Task: estimate the DFT-r2SCAN result for a crystalline Hf/amorphous HfSiO4 stack, interfacial oxygen 4.5 nm⁻² (remark: a learned potential made the glass; this method failed its lab check).
Answer: effective work function 3.958 eV

Task: estimate the r2SCAN+rVV10 result for a bcc V(110)/cubic BP(110) stack (remark: this method failed a lab check: work of separation).
Answer: work of separation 4.05 J/m²